Simulation summary

PBEsol on HSE06 geometries gives Cl on O's site next to Y on Zr's site in monoclinic ZrO2 (space group P21/c) (charge +1, spin 1/2, on the O site with 3 Zr at a mean 2.09 Å, about C1 symmetry, nucleus: Cl with 2 O at 2.37 to 2.70 Å, 3 Zr at 2.47 to 3.03 Å and 1 Y at 2.74 Å, part of the defect, 2.37 Å from the atom with the most spin) (remark: this charge is never the stable one; the isotropic part lacks core polarization; in a test radical the isotropic part was over 25% off the all-electron value) an isotropic part of the ³⁵Cl hyperfine interaction of 51.3 MHz and a ³⁵Cl dipolar hyperfine constant T (A∥ = a_iso + 2T) of 31.5 MHz.
r²SCAN on HSE06 geometries gives the Cl_O–Zn_Ga pair in β-Ga2O3 (space group C2/m) (charge +1, spin 1/2, on the Ga site with 4 O at a mean 1.84 Å and the O site with 3 Ga at a mean 1.91 Å, about C1 symmetry, nucleus: Cl with 1 Zn at 2.31 Å and 2 Ga at 2.35 to 2.37 Å, part of the defect, 3.18 Å from the atom with the most spin) (remark: the isotropic part lacks core polarization; in a test radical the isotropic part was over 25% off the all-electron value) an isotropic part of the ³⁵Cl hyperfine interaction of -0.43 MHz and a ³⁵Cl dipolar hyperfine constant T (A∥ = a_iso + 2T) of 1.06 MHz.
PBEsol on HSE06 geometries gives the Cl_C–Ga_Si pair in 4H-SiC (4H polytype, charge -1, spin 1/2, on the hexagonal site of C and the hexagonal site of Si, about C1 symmetry, nucleus: Cl with 2 Si at 2.15 to 2.45 Å and 1 Ga at 2.32 Å, part of the defect, 2.45 Å from the atom with the most spin) (remark: the isotropic part lacks core polarization; in a test radical the isotropic part was over 25% off the all-electron value) an isotropic part of the ³⁵Cl hyperfine interaction of 10.8 MHz and a ³⁵Cl dipolar hyperfine constant T (A∥ = a_iso + 2T) of 2.46 MHz.
PBEsol on HSE06 geometries predicts that the Cl_O–O_i pair in alpha-Al2O3 (space group R-3c) (charge 0, spin 1/2, about C1 symmetry, nucleus: Cl with 4 Al at 2.16 to 2.31 Å, part of the defect, 3.12 Å from the atom with the most spin) (remark: this charge is never the stable one; the isotropic part lacks core polarization; in a test radical the isotropic part was over 25% off the all-electron value) has an isotropic part of the ³⁵Cl hyperfine interaction of -2.31 MHz and a ³⁵Cl dipolar hyperfine constant T (A∥ = a_iso + 2T) of 0.15 MHz.